Simulation summary

transition-state theory on ωB97M-V//r2SCAN+rVV10 run on a-SiO₂ with an OH site density of 4.1 sites/nm², reaction O-[C3H9Si]* + HfI4 → O-HfI3* + [C3H9Si]I at a full inhibitor layer of (dimethylamino)trimethylsilane (bound by SiMe3(NMe2) + H* → SiC3H9* + C2H7N; 2.8 per nm²), supercell area 1.45 nm², p_gas = 10 Pa (remark: not checked against measurements; one patch of a glass that a learned potential made; the slab has a lower form; with estimated vibrations) finished: log10 of the net rate per site in s⁻¹, ignoring competing reactions (150 °C) = -15.0, log10 of the net rate per site in s⁻¹, ignoring competing reactions (250 °C) = -12.4, log10 of the net rate per site in s⁻¹, ignoring competing reactions (350 °C) = -10.6
transition-state theory on HSE06-D3(BJ)//r2SCAN+rVV10 run on β-Si₃N₄(0001) with 6.0 × 10¹⁴ cm⁻² OH and 6.0 × 10¹⁴ cm⁻² NH, reaction O-H* + MoCp2H2 → O-MoH2(C5H5)* + CpH (MoCp2H2 = bis(cyclopentadienyl)dihydridomolybdenum), supercell area 1.50 nm², p_gas = 10 Pa (remark: r2SCAN+rVV10 missed its lab check on sticking probabilities; the slab has a lower form) finished: log10 of the net rate per site in s⁻¹, ignoring competing reactions (150 °C) = -12.0, log10 of the net rate per site in s⁻¹, ignoring competing reactions (250 °C) = -9.9, log10 of the net rate per site in s⁻¹, ignoring competing reactions (350 °C) = -8.5, log10 of the net rate per site in s⁻¹, ignoring competing reactions (450 °C) = -7.5